| formula | space group | case | functional | remark | result |
|---|---|---|---|---|---|
| CH3C(CH)NCCH2 on Si-terminated CoSi2(111) | - | - | rev-vdW-DF2 | this method missed its lab check | E_f [CH4(g)/NH3(g)/H2(g) reference] 5.28 eV |
| monoclinic Ga2O3 | - | point defect Ni_Ga, charge 0, spin 1/2, on the Ga site with 6 O at a mean 2.00 Å, about C1 symmetry, nucleus: O with 2 Ga at 1.85 to 1.96 Å and 1 Ni at 1.91 Å, 1.91 Å from the atom with the most spin | r2SCAN on HSE06 geometries | - | nuclear quadrupole coupling constant of ¹⁷O 6.64 MHz; net unpaired spin inside the atomic Voronoi polyhedron -0.012 electrons |
| clean strained Si(001)-(2×1), ε∥ = −3.0% | - | reaction Ge (second layer) + Si (top layer) → Ge (top layer) + Si (second layer) (direct exchange between the top two layers; the two bonded atoms swap places directly, with no adatom or vacancy to help), 2.22 nm² cell | r2SCAN+rVV10 | a bare dimer is flat rather than buckled in some state | zero-point energy difference between transition state and initial state -0.05 eV; ΔZPE of reaction 0.00 eV |
| Cu | No. 225 | substitutional Ru-Cl pair (both on Cu sites), 108-site supercell, 4.49 Å apart, on lattice sites 4.37 Å apart, sharing 2 host neighbours | PBEsol on rescaled r2SCAN geometries | the same calculation in r2SCAN missed its lab check on indium's pairs in Cu and Ag; the interaction reaches far, so further shells and periodic images may matter | binding energy (positive for attraction) 0.076 eV |
| otherwise H-covered Si(001)-2×1 | - | band of the scissor of SiH2 bonded to Cl and Ge (one mode per cell) at the reacting site after the step SiH2Cl2(g) → SiH2Cl* + Cl* (at neighbouring atoms of two dimers in one row (bare Ge and bare Ge)), 2.4 nm² cell | PBEsol | the product may have lower forms | harmonic vibrational frequency 867 1/cm |
| wurtzite ZnO | P63mc | vacancy of O next to a vacancy of O, net spin 1 μB at charge +1 and 0 μB at charge 0 | HSE06 + one-dimensional multiphonon theory | one charge is never the lowest (negative U); the pair isn't bound at some charges; near or past the s-wave limit, so it only shows fast capture; such values missed their lab check badly, and real capture can be far faster | electron-capture cross section of the +1 charge state at room temperature, direct multiphonon process 6.3e-13 cm²; electron-capture cross section of the +1 charge state at 150 K, direct multiphonon process 1.6e-12 cm²; electron-capture cross section of the +1 charge state at 450 K, direct multiphonon process 3.6e-13 cm²; electron capture coefficient Cn at room temperature by direct multiphonon capture, initial charge state +1 1.5e-05 cm³/s; activation energy of the electron capture cross-section near 300 K, charge state +1 -0.04 eV |
| In2O3 (amorphous) | - | O atom (bonded to 3 In; 2.71 Å from the defect) at interstitial H (charge -1; as a hydroxyl; nearest metals In at 2.7 Å, In at 2.7 Å, In at 2.8 Å, In at 3.0 Å and In at 3.1 Å) | r²SCAN | such values missed their lab check; a learned potential made the glass; it may ionize in a larger cell; metals trap two of the electrons, and in HSE06 such forms are almost never as stable as charge +1 | C_Q(¹⁷O) 4.42 MHz; ηQ 0.67 |
| [RuO2F2(OH)]− in water | - | trigonal bipyramidal, triplet | B3LYP-D4/C-PCM with 12 explicit outer waters | - | mean distance from ruthenium to the coordinated fluorine atoms 1.978 Å; mean Ru–oxo bond distance 1.712 Å; Ru–O(H) bond length (avg.) 1.852 Å; total number of HBs donated to the outer solvating waters 1; count of accepted hydrogen bonds from outer-sphere water 5 |
| O_i in a-In-Ga-Zn-O (In:Ga:Zn = 4:2:3) | - | - | HSE06 | a learned potential made the glass; not checked against measurements, and a related check on crystals missed | site-to-site variation (standard deviation) of the 0/-2 defect level 0.28 eV; site-to-site spread (1σ) in the (0/-2) defect level position above Ev 0.26 eV |
| initially bare Ni(100), after adsorbing 1.0 S per nm² | - | 0.96 nm² cell | r2SCAN+rVV10 | this method missed its lab check on level shifts | φ 5.13 eV; change in surface work function compared with the surface before modification 0.07 eV |
| baddeleyite-type HfO2 | - | V_O–V_O, charge +1, spin 1/2, on the O site with 4 Hf at a mean 2.20 Å and the O site with 3 Hf at a mean 2.08 Å, about C1 symmetry | PBEsol on HSE06 geometries | - | total net spin on hafnium atoms 0.71 electrons; total net spin on oxygen atoms 0.29 electrons |
| the gas-phase reaction ZnCl(OiPr) → Zn(OiPr) + Cl | - | - | PBE0-D3(BJ) | - | d(Zn-Cl) to the leaving ligand in the reactant 2.068 Å; total Wiberg-Mayer bond order to the leaving ligand 0.51; relaxed stretching force constant of the bond being broken 266 N/m; Q_Bader(L), L = leaving ligand, reactant geometry -0.57 e; unrelaxed electronic dissociation energy 442 kJ mol⁻¹ |
| a single Mo adatom on one layer of pseudomorphic Ta on Mo(110) | - | - | r2SCAN+rVV10 | not checked against measurements; the added element's arrangement is assumed | adatom migration barrier for hopping in the most favorable direction 0.454 eV |
| W | No. 223 | F–vacancy complex, the lowest of the inequivalent W sites, F next to 3 W, including the vacancy's formation, F taken from F2 gas | PBEsol on rescaled r2SCAN geometries | not checked against measurements | solution energy without ZPE correction 2.54 eV; ZPE-corrected solution energy (ZPE from r2SCAN) 2.57 eV |
| amorphous InGaZnO4 quenched at 3 K/ps | - | 11 non-hydroxyl O atoms (those within 4 Å of the defect) at interstitial H (charge -1; as a hydroxyl; nearest metals Ga at 2.4 Å, Ga at 2.5 Å, Zn at 2.5 Å, Ga at 2.8 Å and In at 2.8 Å) | r²SCAN | not checked against measurements; a learned potential made the glass; the structure isn't a minimum in HSE06; metals trap two of the electrons, and in HSE06 such forms are almost never as stable as charge +1; includes a lasting rearrangement of the glass; without the cell's charged background, about 0.2 eV higher per unit of positive charge | mean O 1s binding energy shift in the initial-state approximation, relative to the same atoms without the defect -0.12 eV |
| As2Se3 | No. 12 | point defect Si_As, on the 4i site with 6 Se neighbours at a mean 2.68 Å | HSE06 | this method missed its lab check | highest stable charge state 1 e; minimum stable charge state 0.00 e |
| gas-phase dissociative electron attachment e⁻ + InMe(SMe) → In(SMe)⁻ + CH3 | - | - | ωB97M-V//ωB97X-D3(BJ) | not checked against measurements | thermodynamic threshold (T = 0 K) 0.46 eV |
| Pca2₁ ZrO2 with 6.25% Sc on cation sites, compensated by vacancies on 1.56% of O sites | - | (111) film at 0% biaxial strain, one quasi-random Zr30Sc2O63 cell, single domain, axis 1 the long one and 3 along the polarization as counted from fluorite | LDA | not checked against measurements | stiffness matrix element C11 387 GPa; stiffness matrix element C22 386 GPa; stiffness matrix element C33 381 GPa; stiffness matrix element C23 135 GPa; stiffness matrix element C13 129 GPa; stiffness matrix element C12 164 GPa |
| O-vacancy defect near the interface of an amorphous HfO2 film on amorphous In2O3 | - | 1.7 Å into the amorphous HfO2 from interface 2, at a site bonded to 3 Hf + 1 In, Fermi level at the VBM of amorphous In2O3, against O2 molecules | HSE06 | one site in one model; a nearby site is lower; a lower state of another sort isn't counted; a lower structure may be missing; not checked against measurements | E^f (q = +2) -2.56 eV |
| B2 ScPt | - | - | RPBE + Boltzmann transport with electron-phonon scattering | the same calculation in r2SCAN missed its lab check; the lattice has imaginary phonons at 295 K in one or more functionals; the phonons aren't converged | phonon contribution to the electrical resistivity at 295 K 18.7 μΩ cm; phonon-limited electron mean free path at 295 K, calculated as ρλ divided by the phonon-limited resistivity 4.14 nm |
| TiOI⁻(g) → TiO⁻(g) + I(g) | - | - | ωB97M-V//ωB97X-D3(BJ) | not checked against measurements | dissociation energy D_0 3.60 eV |
| amorphous In-Ga-Zn-O (In:Ga:Zn = 2:1:1) | - | O atom (bonded to 3 In and 1 Ga; 2.78 Å from the defect) at an O vacancy holding one H (charge +1; as H on metal; the missing O was bonded to 3 In and 1 Zn; nearest metals In at 1.9 Å, In at 2.2 Å, In at 2.3 Å, Ga at 3.5 Å and Zn at 3.5 Å) | r²SCAN | such values missed their lab check; a learned potential made the glass; includes a lasting rearrangement of the glass | C_Q(¹⁷O) 2.55 MHz; ηQ 0.62 |
| bare Ru(0001) slab | - | C atom (in C6H5S; bonded to H and 2 C, and to Ru of the surface; C-C 1.44 Å, C-surface Ru 2.18 Å; one of 2 alike) of reacted PhSH (split into C6H5S (on Ru) and H (on Ru)), coverage 0.99 per nm² | RPBE ΔSCF on r2SCAN+rVV10 geometries | not checked against measurements; other products may be lower | core-level C 1s binding-energy shift (relative to C bonded to H and 2 C in gaseous PhSH, 1.39 and 1.39 Å from its heavy neighbours, after adding the adsorbate-free surface's work function) -1.19 eV |
| solution reaction HF + Ge(OH)3(OGeF(OH)2) → GeF2(OH)2 + Ge(OH)4 (solvent: water) | - | undissociated molecules at 1 mol/L in pure water, no explicit solvent | PBE0-D3(BJ)/SMD//B3LYP-D4 | checked against only a few measurements; the continuum hydrates HF too weakly | ΔG of reaction (25 °C) -20.6 kJ mol⁻¹ |
| fluorinated silica glass (SiOF) at 7 at.% F (simulated as Si36F8O68) | - | reaction Si-F + HBr → Si-Br + HF of one molecule with one Si-F bond, at one 1.59 Å bond picked for a low transition state, with the attacked Si bonded to 1 F and 3 O, and the leaving F to 1 Si, at the transition state | r2SCAN+rVV10 | the glass is a bond-switching model | imaginary vibrational frequency with the remaining glass atoms frozen 191 1/cm; distance of the departing fluorine atom from the attacked silicon atom 1.88 Å; distance between the attacked Si and the Br of the molecule 2.62 Å; internuclear distance r from the transferred H to the Br of the attacking molecule 1.78 Å; distance between the leaving F and the transferred H 1.08 Å |
| reaction Al(CH3)2Cl2* + ScCl2* → Al(CH3)Cl2* + Sc(CH3)Cl2* on the Al/Sc-terminated Al3Sc(111) surface | - | - | harmonic transition-state theory on r2SCAN+rVV10//rev-vdW-DF2 | the same calculation in rev-vdW-DF2 missed its lab check on barriers; the saddle is only one stage's, and another may be higher; DFT didn't follow the whole path | log10 of the forward rate coefficient in s⁻¹ per surface site at 200 °C, for unit coverages of the reactants 3.4; log10 of the forward rate coefficient in s⁻¹ per surface site at 300 °C, for unit coverages of the reactants 5.1; log10 of the forward rate coefficient in s⁻¹ per surface site at 400 °C, for unit coverages of the reactants 6.3; log10 of the reverse rate coefficient in s⁻¹ per surface site at 300 °C, for unit coverages of the reacting species 1.5 |
| amorphous SiO2 with 4.1 OH/nm² | - | full inhibitor layer of 2,2,6,6-tetramethyl-3,5-heptanedione (enol) (bound by Hthd + OH* → C11H19O2* + H2O), 1.45 nm² cell, 1.4 molecules per nm² | HSE06-D3(BJ)//r2SCAN+rVV10 | r2SCAN+rVV10 missed its lab check on layers' densities and losses; one patch of a glass that a learned potential made; the full layer is unfavourable at 200 °C and 100 Pa; the slab has a lower form | average reaction energy per molecule -0.10 eV; reaction energy of putting back the most weakly held molecule 0.13 eV |
| zinc-blende GaAs | No. 216 | point defect C_i, charge 0, spin 1, about Cs symmetry, nucleus: As with 4 Ga at 2.43 to 2.45 Å, 3.48 Å from the atom with the most spin, mean of 4 alike | DD-PBE0 on HSE06 geometries | the isotropic part lacks core polarization | Fermi contact hyperfine constant of ⁷⁵As 32.6 MHz; b(⁷⁵As) (anisotropic hf term, A∥ = a + 2b) 5.36 MHz |
| 50 cation% Mg-doped layered hexagonal ZnO (buckling suppressed, dopants filling complete columns parallel to c) | - | stress-free, Zn24Mg24O48 cell | HSE06 on r2SCAN+rVV10 geometries | not checked against measurements | valence-band maximum relative to that of the wurtzite phase, aligned at the anions 0.57 eV; LUMO level relative to the wurtzite phase's LUMO, aligned at the anions 0.14 eV |
| amorphous In-Ga-Zn-O (In:Ga:Zn = 1:4:1) | - | Ga atom (bonded to 5 O at 1.87 to 2.02 Å), defect-free, quenched sample 1 | HSE06 on r2SCAN geometries | such values missed their lab check; a learned potential made the glass | ⁷¹Ga C_Q 14.8 MHz |
| Cl_O defect in an MIM stack of orthorhombic Hf0.5Zr0.5O2 between W(001) electrodes | - | 2.3 Å from the electrode's outer plane at interface 1, at a site bonded to 2 Hf + 1 W, 7.5×10¹³ per cm² | HSE06 | one site in one model; includes a wider rearrangement of the stack; only its sign was checked against measurements | electron barrier shift (positive for an increase in effective work function) 0.19 eV |
| the aqueous cleavage of the Si-Br bond of SiH2(SiH3)-Br (a cluster model of silicon after a halogen's etch) by F⁻ | - | 3 further explicit waters, etchant at 1 mol/L, associative path | r2SCAN-D4/SMD//B3LYP-D4 | this method missed its lab check; no saddle was found, so a constrained structure stands in for it | relative Gibbs energy of TS1 (Si-F formation, 25 °C, separated reactants taken as zero) 29.7 kJ mol⁻¹; free energy of the second transition state (Si–Br bond breaking) relative to the isolated reactants at 25 °C -5.9 kJ mol⁻¹ |